Computed values

compound & symmetry & case & method & aluminum-27 nuclear quadrupole coupling eQV_zz/h [MHz] & asymmetry of the EFG tensor & net unpaired spin inside the atomic Voronoi polyhedron [electrons] & PAW-sphere s spin population of the atom [electrons] & site-projected net spin of p character (PAW sphere) [electrons] & Nd↑ − Nd↓ in the atom's PAW sphere [electrons] \\
\hline
wurtzite AlN & P63mc & Ti on Al's site next to interstitial H, charge -2, spin 1, about Cs symmetry, nucleus: Al with 4 N at 1.82 to 1.91 Å, 3.07 Å from the atom with the most spin, mean of 2 alike & hybrid DFT (HSE06) & -4.49 & 0.25 & 0.009 & 0.002 & 0.002 & 0.002 \\